First-principles data

Calculations on barium iron oxide (Ba3Fe2O6) (space group I4/mmm, no. 139) with DFT-LDA yield a spin polarisation in the vicinity of the Fermi level of -44.62 % and a largest on-site spin moment of 3.238 Bohr magnetons.
With DFT-LDA, we obtain for Ge2Ni3PtSi2 (space group Pm, no. 6) (+0.75% biaxial strain in the (001) plane) an electronic density of states near the Fermi level (within about 0.2 eV) of 0.304 states/eV per atom.
Calculations on Ga2Ge2Se5 (space group P-3m1, no. 164) with r2SCAN+rVV10 (remark: doubtful: it includes the strain energy of another functional's geometry) yield an enthalpy of formation of -0.36 eV atom⁻¹.
With DFT-LDA, we obtain for CuCoPtNi intermetallic (space group Pmmm, no. 47) (+0.75% biaxial strain in the (100) plane) a distance from Ni to its farthest first-shell neighbor of 2.567 Å and a strain perpendicular to the (100) plane of -0.925 %.
Calculations on magnesium manganese oxide (MgMn7O8) (space group Cm, no. 8) with PBE+U yield a cell volume per atom of 13.7 Å3/atom.
With GW (G₀W₀@PBEsol), we obtain for hafnium platinum silicide (HfPtSi) (space group F-43m, no. 216) (at 16 GPa) a calculated smallest direct gap of 2.776 eV.
With SevenNet-0 (machine-learned potential), we obtain for HfTaN2 (space group P-6m2) (at 8 GPa) a cell volume per atom of 10.9 Å3/atom.
Calculations on copper gallium titanium oxide (CuGaTi2O6) (space group P4/mmm, no. 123) with MACE-MPA-0 (machine-learned potential) yield a cell volume per atom of 11.4 Å3/atom.
With GGA-PBE, we obtain for Mg4HfSiO8 (space group F-43m) (remark: doubtful) a hole effective mass (harmonic mean over directions) of 2.886 m_e.
Calculations on BaHfAl4 intermetallic (space group F-43m, no. 216) with GGA-PBE yield a cell volume per atom of 21.2 Å3/atom.
With GGA-PBEsol, we obtain for CuSbS2O8 (space group Pm) (-1.6% biaxial strain in the (001) plane) a unit cell dimension a of 4.680 Å, a lattice constant b of 6.543 Å, a c lattice constant of 4.968 Å, a D_calc of 4.159 g cm⁻³, a mean nearest-neighbour (NN) spacing of 1.579 Å and a shortest Cu nearest-neighbour distance of 1.972 Å.
With DFT-LDA, we obtain for barium zirconium hafnium oxide (Ba3ZrHf2O9) (space group P4/mmm, no. 123) (+3% uniaxial strain along [001], other dimensions held) a mean nearest-neighbour (NN) spacing of 2.245 Å, a shortest O nearest-neighbour distance of 2.064 Å and a distance from O to its farthest first-shell neighbor of 2.152 Å.